First-principles data

Compound; Space group; Theory; Result
monoclinic Ca₃AuSi₂; P2₁/c; r²SCAN; "mean Bader charge on calcium atoms 1.36 e; mean Bader charge on gold atoms -1.71 e; mean Bader charge on silicon atoms -1.18 e"
Ba2VH6; Fm-3m; r²SCAN; "mean Bader charge on barium atoms 1.44 e; mean Bader charge on vanadium atoms 1.15 e; mean Bader charge on hydrogen atoms -0.67 e"
rhombohedral BaP₂TeO₈; R32; r²SCAN; "mean Bader charge on barium atoms 1.72 e; mean Bader charge on phosphorus atoms 3.86 e; mean Bader charge on tellurium atoms 2.57 e; mean Bader charge on oxygen atoms -1.50 e"
orthorhombic Hf₂Pd₃Pt₃; Pmmm; r²SCAN; "mean Bader charge on hafnium atoms 1.94 e; mean Bader charge on palladium atoms -0.44 e; mean Bader charge on platinum atoms -0.86 e"